compound & space group & case & theory & result \\
\hline
wurtzite gallium mononitride & P6$_{3}$mc, #186 & boron-manganese pair (BGa–MnGa), charge -1, spin 5/2, about C1 symmetry, nucleus: Ga with 4 N at 1.91 to 1.96 Å, 3.17 Å from the atom with the most spin, mean of 2 alike & HSE06 hybrid DFT & e²qQ/h for ⁶⁹Ga -11.1 MHz; nuclear quadrupole coupling asymmetry η 0.15; local spin population from Voronoi analysis 0.007 electrons; site-projected net spin of s character (PAW sphere) 0.002 electrons; l = 1 component of the spin population in the atom's PAW sphere 0.003 electrons; d-orbital spin population in the atom's PAW sphere 0.002 electrons \\
beta-gallium sesquioxide & C2/m, #12 & silver atom occupying a gallium lattice site (AgGa), charge -1, spin 1/2, on the Ga site with 6 O at a mean 2.00 Å, about C1 symmetry, nucleus: Ga with 4 O at 1.81 to 1.87 Å, 3.29 Å from the atom with the most spin & HSE06 hybrid DFT & e²qQ/h for ⁶⁹Ga -18.4 MHz; nuclear quadrupole coupling asymmetry η 0.72; local spin population from Voronoi analysis 0.001 electrons; site-projected net spin of s character (PAW sphere) -0.001 electrons; d-orbital spin population in the atom's PAW sphere 0.001 electrons \\